When (NOF2)(BF4) (P1) is calculated with BSE on r2SCAN, the oxygen K-edge XANES linear dichroic signal is 15.60 Mb and the E_CBM − E_peak for the first O K-edge XANES peak (BSE) is 7.7 eV.
When K2WOF6 (Cm) is calculated with BSE on r2SCAN, the oxygen K-edge XANES linear dichroic signal is 7.70 Mb and the E_CBM − E_peak for the first O K-edge XANES peak (BSE) is 5.7 eV.
We ran BSE on r2SCAN on NaW(O2)F5 (Fmm2) and found that its oxygen K-edge XANES linear dichroic signal is 15.21 Mb and its E_CBM − E_peak for the first O K-edge XANES peak (BSE) is 4.4 eV.
When F6NOSb (P1) is calculated with BSE on r2SCAN, the oxygen K-edge XANES linear dichroic signal is 15.45 Mb and the E_CBM − E_peak for the first O K-edge XANES peak (BSE) is 7.9 eV.